Simulation summary

Formula, Symmetry, measured, Functional, Remark, Result
Cr2NiRh2, "C2/m, no. 12", -, DFT-r2SCAN, -, Néel point 658 K; max. magnon speed 120 km s⁻¹; smallest spin wave velocity 85 km s⁻¹
GaV5, "Cmmm, no. 65", -, DFT-r2SCAN, "The state that began with all its spins parallel has lost its moments, and lies 30 meV per spin above this order in r2SCAN, which is far less than parallel spins do in the model. So its spins don't follow the model, and none of these values can be relied on", Néel point 594 K; T_MFA 761 K; Curie-Weiss temperature θ_CW -416 K
MnS3Ti, "R-3, no. 148", -, DFT-r2SCAN, -, Néel point 84 K; T_MFA 106 K; Curie-Weiss temperature θ_CW -149 K; spin-wave bandwidth 13 meV; smallest spin wave velocity 4.7 km s⁻¹
AgMnO2, "C2/m, no. 12", -, DFT-r2SCAN, -, Néel point 52 K; T_MFA 174 K; Curie-Weiss temperature θ_CW -183 K
Ca5MnP4, Cm, -, DFT-r2SCAN, -, Néel point 27 K
GeMnO3 ilmenite, -, "Néel temperature 94 K (ilmenite, Mössbauer), Curie-Weiss temperature -245 K (ilmenite, dc susceptibility)", DFT-r2SCAN, -, Néel point 115 K; T_MFA 203 K; Curie-Weiss temperature θ_CW -241 K; spin-wave bandwidth 21 meV; max. magnon speed 7.2 km s⁻¹; smallest spin wave velocity 4.0 km s⁻¹
AuHf3Mn2, "P4/mmm, no. 123", -, DFT-r2SCAN, -, Néel point 1040 K; T_MFA 1420 K; Curie-Weiss temperature θ_CW 1310 K; spin-wave bandwidth 549 meV
Ca2MnO4, "Pbam, no. 55", "Ca2MnO4 (layered perovskite, I41/acd): Néel temperature 113 K (approximate)", r²SCAN+U, -, Néel point 23 K; max. magnon speed 0.94 km s⁻¹
Br6Rb2W, "C2/m, no. 12", -, r²SCAN+U+rVV10, -, Néel point 5.9 K; T_MFA 9.0 K; spin-wave bandwidth 3.4 meV; max. magnon speed 2.4 km s⁻¹; smallest spin wave velocity 0.46 km s⁻¹
MnScZr2, "I4/mmm, no. 139", -, DFT-r2SCAN, -, Néel point 814 K; T_MFA 1000 K; Curie-Weiss temperature θ_CW 0.65 K; spin-wave bandwidth 199 meV; max. magnon speed 78 km s⁻¹; smallest spin wave velocity 46 km s⁻¹
Co3Ti2Zr3, "Cmcm, no. 63", -, DFT-r2SCAN, -, Néel point 88 K
Fe2O7P2, "P-1, no. 2", -, r²SCAN+U, -, Néel point 12 K
ScMn4Al8, I4/mmm, -, DFT-r2SCAN, "With all its spins parallel, the crystal lies 22 meV per spin above this order in r2SCAN, which is far less than in the model. So its spins don't follow the model, and none of these values can be relied on", Néel point 764 K; smallest spin wave velocity 56 km s⁻¹
CoO6TaW, "P4_2nm, no. 102", -, DFT-r2SCAN, -, Néel point 94 K; T_MFA 201 K; spin-wave bandwidth 126 meV; max. magnon speed 10 km s⁻¹; smallest spin wave velocity 4.8 km s⁻¹
As2NbV, "Pnma, no. 62", -, DFT-r2SCAN, -, Néel point 284 K; Curie-Weiss temperature θ_CW -644 K; max. magnon speed 71 km s⁻¹
MnO8W2Y, "P-1, no. 2", -, DFT-r2SCAN, -, Néel point 71 K; smallest spin wave velocity 0.86 km s⁻¹
MgPt6V, "P4/mmm, no. 123", -, DFT-r2SCAN, -, Néel point 150 K; Curie-Weiss temperature θ_CW 206 K; max. magnon speed 24 km s⁻¹; smallest spin wave velocity 12 km s⁻¹
In3Ti3Zr2, "Immm, no. 71", -, DFT-r2SCAN, -, Néel point 136 K; T_MFA 252 K; Curie-Weiss temperature θ_CW -0.55 K; spin-wave bandwidth 244 meV
Mn3Pa2O8, C2/m, -, DFT-r2SCAN, -, Néel point 46 K; T_MFA 165 K; Curie-Weiss temperature θ_CW -184 K; spin-wave bandwidth 16 meV; max. magnon speed 4.9 km s⁻¹
alpha′-NaO5V2, -, -, r²SCAN+U, -, Néel point 13 K
Mg3PtSc4, "P4/mmm, no. 123", -, DFT-r2SCAN, -, Néel point 63 K; max. magnon speed 18 km s⁻¹; smallest spin wave velocity 9.2 km s⁻¹
Ba2GaS5Ti, "Cmc2_1, no. 36", -, r²SCAN+rVV10, -, Néel point 6.8 K; T_MFA 42 K; Curie-Weiss temperature θ_CW 30 K
GaMnO5Sr2, "Ima2, no. 46", -, DFT-r2SCAN, -, Néel point 147 K; T_MFA 228 K; Curie-Weiss temperature θ_CW -224 K; spin-wave bandwidth 33 meV; max. magnon speed 14 km s⁻¹
FeHf, "Pm-3m, no. 221", -, DFT-r2SCAN, "The state that began with all its spins parallel has lost its moments, and lies 14 meV per spin above this order in r2SCAN, which is far less than parallel spins do in the model. So its spins don't follow the model, and none of these values can be relied on", Néel point 254 K; T_MFA 325 K; Curie-Weiss temperature θ_CW 55 K; spin-wave bandwidth 336 meV; max. magnon speed 74 km s⁻¹